Computed values

Compound  Functional  Remark  log₁₀ of the desorption rate coefficient in s⁻¹ at 200 °C  log₁₀ of the desorption rate coefficient in s⁻¹ at 300 °C  log₁₀ of the desorption rate coefficient in s⁻¹ at 400 °C
NO adsorbed on Si-terminated tetragonal WSi2(112)  detailed balance with unit sticking on r²SCAN+rVV10//rev-vdW-DF2  the same calculation in rev-vdW-DF2 missed its lab check on binding energies; the surface itself rearranges  -11.2  -6.2  -2.8
CH₃CHCH₂/Rh(211) adsorption system  detailed balance with unit sticking on optB88-vdW//rev-vdW-DF2  the same calculation in rev-vdW-DF2 missed its lab check on binding energies  0.1  3.0  5.0